Simulation summary

the lead hafnium oxide Pb6HfO8 (Fm-3m) was studied in M06-HF, where its calculated band gap equals 6.75 eV. Within HSE06, the (10-10) facet of ordered K2.5Li0.5Sb (R-3m) (d_slab = 8.6 Å) is found to have a calculated band gap of 0.00 eV. The (101) facet of Sc3CuAl2 intermetallic (P4/mmm) (d_slab = 6.1 Å) was studied in vdW-DF3-opt2, where its calculated band gap equals 0.00 eV. Ca2Cu3 intermetallic (P-3m1) was studied in HSE06, where its calculated band gap equals 0.00 eV. Within HSE06, the (110) surface of TaMnRuGa (F-43m) (4.3 Å film) is found to have a calculated band gap of 0.00 eV. The (100) surface of Na4OI2 (I4/mmm) (4.6 Å film) was studied in r2SCAN+D4, where its calculated band gap equals 2.70 eV. The (100) facet of magnesium iridium phosphide MgIrP (Pnma) (d_slab = 9.5 Å) was studied in HSE06, where its calculated band gap equals 0.00 eV. The (100) facet of hafnium niobium silicide HfNb2Si2 (P4/mbm) (d_slab = 6.8 Å) was studied in HSE06, where its calculated band gap equals 0.00 eV. ordered Sc0.1Ga0.1Al0.8N (Cm) was studied in RS-DDH, where its calculated band gap equals 4.83 eV. The (110) surface of ZrTiAg (P4/nmm) (9.8 Å film) was studied in r2SCAN, where its calculated band gap equals 0.00 eV. The (0001) facet of scandium telluride Sc2Te3 (R-3c) (d_slab = 6.6 Å) was studied in r2SCAN, where its calculated band gap equals 0.95 eV. Within HISS, the (100) facet of Sr4Sb2N (I4/mmm) (d_slab = 7.5 Å) is found to have a calculated band gap of 0.00 eV.